the reaction MoO2(CH3)I* + H* → MoO2I* + CH4* on Mo(111) by harmonic transition-state theory on r2SCAN+rVV10//rev-vdW-DF2 (remark: the same calculation in rev-vdW-DF2 missed its lab check on barriers; a pose with a barely broken bond is lower) -> log10 of the reverse reaction rate per site in s⁻¹ at unit coverages and 300 °C 4.1
reaction Ir(MeCp)(chd)* + O* → Ir(MeCp)* + cyclo[CH(O)CHCH2CH2CHCH]* on Ir(100), chd: 1,3-cyclohexadiene by harmonic transition-state theory on optB88-vdW//rev-vdW-DF2 (remark: the same calculation in rev-vdW-DF2 missed its lab check on barriers; the path may rise further; the barrier may be far too high, as the path may not begin at the reactant's lowest pose; only an estimate, as no saddle converged) -> log10 of the reverse reaction rate per site in s⁻¹ at unit coverages and 300 °C -5.8
fragmentation of surface-bound SiI$_{2}$N(C(CH$_{3}$)(NCH(CH$_{3}$)$_{2}$))(CH(CH$_{3}$)$_{2}$) into the adsorbates N,N'-diisopropylacetamidinate and SiI$_{2}$ on the cobalt/silicon-terminated (110) face of CoSi$_{2}$, iPr-amd: N,N'-diisopropylacetamidinate by harmonic transition-state theory on RPBE//rev-vdW-DF2 (remark: an adsorbate has partly split; further bonds break past the saddle) -> log10 of the reverse reaction rate per site in s⁻¹ at unit coverages and 300 °C -1.5